compound  space group  case  method  remark  result
Pt7In  Fm-3m  -  rev-vdW-DF2  -  DOS within ~0.4 eV of EF 1.037 states/eV per atom
LaGe5  Immm  neutral Ge vacancy defect (Vac_Ge) (10-fold site), simulation box of 24 atoms  HISS  -  DOS within ~0.4 eV of EF 0.291 states/eV per atom
CdZn3S2Se2  Cm  Au substituting for Cd, 1 in 4  hybrid DFT (HSE06)  -  theoretical widest gap in the density of states around EF 2.053 eV
YScCS  R3m  substitutional Pb impurity at the Y site (Pb_Y), 1/13 substitution  r2SCAN+rVV10  -  substitutional energy 4.56 eV
La4Ag3Sn  I4/mmm  substitutional Al impurity at the Sn site (Al_Sn), 1/4 substitution  hybrid DFT (HSE06)  -  DOS within ~0.4 eV of EF 0.812 states/eV per atom
γ-TiAl  P4/mmm  substitutional Ta impurity at the Ti site (Ta_Ti), 1/16 substitution  DFT (r2SCAN)  -  DOS within ~0.4 eV of EF 0.781 states/eV per atom
Pb2CdSnTe4  R3m  -  MACE-MPA-0 (machine-learned potential)  -  compression modulus 40 GPa
BaFe2Al9  P6/mmm  neutral Fe vacancy defect (Vac_Fe), relative to the pure elements, supercell of 24 atoms  DFT (r2SCAN)  -  ΔEf 1.16 eV
Ti2Se  C2/m  (100) surface, 13.7 Å thick film  DFT (r2SCAN)  -  electron work function 4.14 eV
In4AlP2Sb3  C2  -  DFT (PBEsol)  -  GH 26.42 GPa; Young's modulus (Voigt–Reuss–Hill average) 68.08 GPa; VRH Poisson's ratio 0.288; hardness (Vickers, empirical estimate) 3.990 GPa; polycrystalline longitudinal sound velocity 4.142 km/s
Ca8RhAg2  C2/m  (100) surface, 8.7 Å thick film  DFT (r2SCAN)  -  average nearest-neighbor distance 2.947 Å; slab thickness between the outermost nuclei 8.190 Å; shortest nearest-neighbor distance 2.872 Å
Rh3Ru4Ti  Pmm2  -  DFT (PBEsol)  -  ρ_calc 11.59 g/cc; average nearest-neighbor distance 2.645 Å; lattice parameter along the a axis 2.725 Å; cell parameter along the b axis 4.277 Å; c-axis lattice parameter 9.350 Å; mean separation ⟨d⟩ between ruthenium and its 12 closest neighbors 2.681 Å
ScAu2Al  Fm-3m  Cd substituting for Al, 1 in 8  DFT (r2SCAN)  -  lattice parameter along the a axis 6.567 Å; mean distance between the dopant and its 8 nearest neighbours 2.938 Å; atomic volume change ΔΩ/Ω0 0.865 %
In2Ga2BAs5  R3m  (11-20) surface, 6.0 Å film  DFT (PBEsol)  -  E_vac − E_VBM 4.66 eV
Fr2SnI4  I4/mmm  (001) surface, 9.6 Å thick film  r2SCAN+SOC  doubtful: it includes the strain energy of another functional's geometry  E_surf 0.07 J/m^2
CrCu7  Fm-3m  neutral Cr-on-Cu antisite (next to 12 Cu), 32-atom cell, Cu-rich  DFT (r2SCAN)  -  ΔEf -0.15 eV